Calculated properties

With transition-state theory on ωB97M-V//r²SCAN+rVV10, we obtain for methoxo(methyl)bis(methylcyclopentadienyl)hafnium adsorbed on methylated a-SiO2 (SiOCH model) with 2.8 Si-CH3 and 1.4 OH per nm² (lateral cell area 1.45 nm², under 10 Pa of gas) (remark: not checked against measurements; one patch of a glass that a learned potential made; the slab may have a lower form) a log10 of the fractional coverage of physisorbed or chemisorbed intact molecules in equilibrium with the gas at 250 °C, not counting reactions of -6.2.
Calculations on hexamethyldisilazane adsorbed on pristine Mo(110) (lateral cell area 1.12 nm², under 10 Pa of gas) with transition-state theory on optB88-vdW//r²SCAN+rVV10 (remark: not checked against measurements) yield a log10 of the fractional coverage of physisorbed or chemisorbed intact molecules in equilibrium with the gas at 250 °C, not counting reactions of -6.5.
Calculations on MoOCl4 adsorbed on a full inhibitor layer of ethanol (bound by EtOH → C2H5O* + ½ H2; 6.7 per nm²) on bare W(110) (1.48 nm² cell, gas at 10 Pa) with transition-state theory on r²SCAN+rVV10 (remark: not checked against measurements; each molecule is taken to wait as the bound ion; the adsorbed precursor is ionized, so this holds only at about one per cell; with estimated vibrations) yield a log10 of the fractional coverage of physisorbed or chemisorbed intact molecules in equilibrium with the gas at 400 °C, not counting reactions of 0.0.
Calculations on MoO2Cl2 adsorbed on a full inhibitor layer of 1,2,4-triazole (bound by triazole + NH2* → C2H2N3* + NH3; 3.4 per nm²), less one molecule per cell, on amorphous Si3N4 surface with 4.3 NH2 nm⁻² and 4.3 NH nm⁻² (lateral cell area 1.16 nm², under 10 Pa of gas) with transition-state theory on rev-vdW-DF2//r²SCAN+rVV10 (remark: not checked against measurements; one patch of a glass that a learned potential made; the slab has a lower form; with estimated vibrations) yield a log10 of the fractional coverage of physisorbed or chemisorbed intact molecules in equilibrium with the gas at 400 °C, not counting reactions of -4.6.
Calculations on TiCl4 adsorbed on a full inhibitor layer of bis(dimethylamino)dimethylsilane (bound by SiMe2(NMe2)2 → SiC4H12N* + C2H6N*; 1.1 per nm²) on clean TiN(100) (lateral cell area 1.78 nm², under 10 Pa of gas) with transition-state theory on optB88-vdW//r²SCAN+rVV10 (remark: not checked against measurements; with estimated vibrations) yield a log10 of the fractional coverage of physisorbed or chemisorbed intact molecules in equilibrium with the gas at 250 °C, not counting reactions of 0.0.
With transition-state theory on r²SCAN+rVV10, we obtain for bis(cyclopentadienyl)ruthenium adsorbed on a full inhibitor layer of acetic acid (bound by AcOH → C2H3O2* + ½ H2; 7.6 per nm²), less one molecule per cell, on pristine Ru(0001) (lateral cell area 1.57 nm², under 10 Pa of gas) (remark: not checked against measurements; with estimated vibrations) a log10 of the fractional coverage of physisorbed or chemisorbed intact molecules in equilibrium with the gas at 250 °C, not counting reactions of -8.3.
Calculations on H2 adsorbed on clean RuO2(110) (lateral cell area 1.18 nm², under 10 Pa of gas) with transition-state theory on rev-vdW-DF2//r²SCAN+rVV10 (remark: this method missed its lab check on desorption; its electronic state is in doubt; r2SCAN+rVV10's magnetism here may be an artefact) yield a log10 of the fractional coverage of physisorbed or chemisorbed intact molecules in equilibrium with the gas at 250 °C, not counting reactions of -6.1.
With transition-state theory on r²SCAN+rVV10, we obtain for H2 adsorbed on a full inhibitor layer of hexamethyldisilazane (bound by SiMe3(NHSiMe3) + H* → SiC3H9* + SiC3H11N; 2.7 per nm²) on amorphous Al2O3 with 7.2 OH/nm² (lateral cell area 1.11 nm², under 10 Pa of gas) (remark: this method missed its lab check on layers' densities and losses; one patch of a glass that a learned potential made; the slab has a lower form) a log10 of the fractional coverage of physisorbed or chemisorbed intact molecules in equilibrium with the gas at 250 °C, not counting reactions of -8.2.